Crystal, System, Functional, Remark, ⁷¹Ga QCC (C_Q) [MHz], η (EFG)
amorphous InGaZnO₄ with a low mass density of 4.75 g cm⁻³, "Ga atom (neighbours O at 1.83, 1.85 and 1.85 Å; H at 1.71 Å; nearest metal In at 2.95 Å; 1.71 Å from the defect) at an O vacancy holding one H (charge +1; as H on metal; the missing O was bonded to 2 In, 1 Ga and 1 Zn; nearest metals Ga at 2.0 Å, In at 2.0 Å, In at 2.5 Å, Zn at 2.8 Å and Zn at 3.5 Å)", LAK on r2SCAN geometries, such values missed their lab check; a learned potential made the glass, 16.9, 0.31